First-principles data

zinc-blende gallium arsenide (F-43m), point defect Na_i / r2SCAN meta-GGA / distance from the Na atom to its nearest neighbour, Ga (charge +1): 2.61 Å